Ti substituting for Cu at the Σ5 (210)[001] symmetric tilt grain boundary in fcc Cu, one Ti atom per 0.14 nm² of boundary, pulled along its normal at 0 K with the lateral lattice held, 30-site bicrystal 3.6 Å across at its narrowest with boundaries 12 Å apart, strain counted from the clean bicrystal's length, tension positive by RPBE => normal component of stress at 16.5% extension 13.2 GPa, normal component of stress at 17.25% extension 13.1 GPa